{"compound": "tetragonal MoGe2", "method": "rVV10", "electronic DOS in a window of about ±0.2 eV centered on the Fermi energy [states/eV per atom]": 0.305, "mean carrier speed at the Fermi energy [10⁵ m/s]": 3.700}
{"compound": "LiIr", "space_group": "P-6m2, No. 187", "method": "OFR2", "electronic DOS in a window of about ±0.2 eV centered on the Fermi energy [states/eV per atom]": 0.643, "orientationally averaged unscreened plasma frequency [eV]": 7.131, "basal-plane Drude plasma energy ħω_p [eV]": 8.726, "Drude plasma frequency for light polarized along c [eV]": 0.500, "directionally averaged resistivity–mean free path product [10⁻¹⁶ Ω m²]": 7.908, "in-plane ρ0 × λ (⊥ c) [10⁻¹⁶ Ω m²]": 5.288}
{"compound": "TaNi2Si2", "space_group": "I4/mmm, No. 139", "method": "GGA-PBEsol", "electronic DOS in a window of about ±0.2 eV centered on the Fermi energy [states/eV per atom]": 0.498, "Voigt–Reuss–Hill shear modulus [GPa]": 83.85, "VRH Young's modulus [GPa]": 223.0, "C11 [GPa]": 284.5, "C12 [GPa]": 186.0, "C13 [GPa]": 172.1}
{"compound": "InP2O4Br", "space_group": "P4/mmm, No. 123", "method": "EV93", "electronic DOS in a window of about ±0.2 eV centered on the Fermi energy [states/eV per atom]": 0.092}
{"compound": "SrLi2Al3", "space_group": "P6/mmm, No. 191", "method": "GGA-PBEsol", "electronic DOS in a window of about ±0.2 eV centered on the Fermi energy [states/eV per atom]": 0.410}
{"compound": "CaAuAs", "space_group": "P-6m2, No. 187", "system": "+4.5% uniaxial strain along [1-100], other dimensions held", "method": "GGA-PBEsol", "electronic DOS in a window of about ±0.2 eV centered on the Fermi energy [states/eV per atom]": 0.290, "mean carrier speed at the Fermi energy [10⁵ m/s]": 4.150, "strain energy per atom [meV per atom]": 19.37, "uniaxial stress σ (positive in tension) [GPa]": 5.828}
{"compound": "HfZrCoNi", "space_group": "Amm2, No. 38", "system": "+2% biaxial strain in the (001) plane", "method": "r²SCAN", "electronic DOS in a window of about ±0.2 eV centered on the Fermi energy [states/eV per atom]": 0.747, "mean carrier speed at the Fermi energy [10⁵ m/s]": 3.197, "strain energy per atom [meV per atom]": 4.042, "mean biaxial stress (tension positive) [GPa]": 2.002}
{"compound": "C15 TiCo2", "space_group": "Fd-3m", "system": "+1% biaxial strain in the (110) plane", "method": "GGA-PBEsol", "electronic DOS in a window of about ±0.2 eV centered on the Fermi energy [states/eV per atom]": 1.405, "strain energy per atom [meV per atom]": 3.270, "mean biaxial stress (tension positive) [GPa]": 4.282}
{"compound": "Na2CoO2", "space_group": "R-3m, No. 166", "method": "r²SCAN", "remark": "doubtful: two programs disagree under PBEsol", "electronic DOS in a window of about ±0.2 eV centered on the Fermi energy [states/eV per atom]": 0.604, "spin polarization around the Fermi energy [%]": -85.36}
{"compound": "BaAg2Ga", "space_group": "R-3m", "method": "r²SCAN", "electronic DOS in a window of about ±0.2 eV centered on the Fermi energy [states/eV per atom]": 0.528, "mean carrier speed at the Fermi energy [10⁵ m/s]": 5.845, "orientationally averaged unscreened plasma frequency [eV]": 5.082, "basal-plane Drude plasma energy ħω_p [eV]": 6.078, "directionally averaged resistivity–mean free path product [10⁻¹⁶ Ω m²]": 15.79, "in-plane ρ0 × λ (⊥ c) [10⁻¹⁶ Ω m²]": 11.35}
{"compound": "YCu2Ga3", "space_group": "P6/mmm", "method": "MS0", "electronic DOS in a window of about ±0.2 eV centered on the Fermi energy [states/eV per atom]": 0.263}
{"compound": "MoFe3Si2", "space_group": "P4/mmm, No. 123", "system": "-0.8% uniaxial strain along [001]", "method": "HSE", "electronic DOS in a window of about ±0.2 eV centered on the Fermi energy [states/eV per atom]": 0.266, "strain energy per atom [meV per atom]": 0.950, "uniaxial stress σ (positive in tension) [GPa]": -3.497}
{"compound": "LaRu2Ga2", "space_group": "I4/mmm", "method": "r²SCAN", "electronic DOS in a window of about ±0.2 eV centered on the Fermi energy [states/eV per atom]": 0.692, "orientationally averaged unscreened plasma frequency [eV]": 3.652, "basal-plane Drude plasma energy ħω_p [eV]": 3.320, "Drude plasma frequency for light polarized along c [eV]": 4.240, "directionally averaged resistivity–mean free path product [10⁻¹⁶ Ω m²]": 14.54, "in-plane ρ0 × λ (⊥ c) [10⁻¹⁶ Ω m²]": 16.58}
{"compound": "CrNi2Ag", "space_group": "P4/mmm, No. 123", "method": "GGA-PBEsol", "electronic DOS in a window of about ±0.2 eV centered on the Fermi energy [states/eV per atom]": 0.875, "mean carrier speed at the Fermi energy [10⁵ m/s]": 3.359}
{"compound": "InLa2", "space_group": "I4/mmm, No. 139", "method": "vdW-DF3-opt2", "electronic DOS in a window of about ±0.2 eV centered on the Fermi energy [states/eV per atom]": 1.322, "mean carrier speed at the Fermi energy [10⁵ m/s]": 3.354}
{"compound": "TaVN2", "space_group": "Pmn21, No. 31", "method": "rMS-RPBEl", "electronic DOS in a window of about ±0.2 eV centered on the Fermi energy [states/eV per atom]": 0.535}
{"compound": "Fe3Co4Ge", "space_group": "P4/mmm, No. 123", "system": "at 8 GPa", "method": "DFT-LDA", "electronic DOS in a window of about ±0.2 eV centered on the Fermi energy [states/eV per atom]": 1.010, "spin polarization around the Fermi energy [%]": -59.47, "largest local spin magnetic moment μ_spin [μ_B]": 2.666}
{"compound": "FeIr2Rh", "space_group": "I-4m2, No. 119", "system": "at 4 GPa", "method": "GGA-PBEsol", "electronic DOS in a window of about ±0.2 eV centered on the Fermi energy [states/eV per atom]": 1.074, "mean carrier speed at the Fermi energy [10⁵ m/s]": 3.674, "spin polarization around the Fermi energy [%]": 1.88, "largest local spin magnetic moment μ_spin [μ_B]": 2.419}
{"compound": "HfMoSi2C4", "space_group": "P3m1", "system": "-1% biaxial strain in the (0001) plane", "method": "HSE03", "remark": "doubtful: the average over energy may be far from the value at the Fermi level itself, and can even change the other way", "electronic DOS in a window of about ±0.2 eV centered on the Fermi energy [states/eV per atom]": 0.328}
{"compound": "InSbO2", "space_group": "R-3m", "method": "r²SCAN", "electronic DOS in a window of about ±0.2 eV centered on the Fermi energy [states/eV per atom]": 0.141}
{"compound": "HfTa2W3", "space_group": "P-3m1, No. 164", "system": "on the lattice of TiTa2W3", "method": "DFT-LDA", "electronic DOS in a window of about ±0.2 eV centered on the Fermi energy [states/eV per atom]": 0.944}
{"compound": "AuGeAs2", "space_group": "C2/m, No. 12", "system": "at 10 GPa", "method": "HISS+SOC", "electronic DOS in a window of about ±0.2 eV centered on the Fermi energy [states/eV per atom]": 0.230, "mean carrier speed at the Fermi energy [10⁵ m/s]": 11.24}
{"compound": "AlB2-type ZrB2", "system": "+2.25% shear strain between [11-20] and [1-100]", "method": "TPSS", "electronic DOS in a window of about ±0.2 eV centered on the Fermi energy [states/eV per atom]": 0.101, "strain energy per atom [meV per atom]": 4.292, "shear stress component [GPa]": 5.962}
{"compound": "La2Rh4NiPdB2", "space_group": "I4/mmm, No. 139", "system": "+3% uniaxial strain along [001]", "method": "HSE", "electronic DOS in a window of about ±0.2 eV centered on the Fermi energy [states/eV per atom]": 0.134, "strain energy per atom [meV per atom]": 8.772, "uniaxial stress σ (positive in tension) [GPa]": 6.158}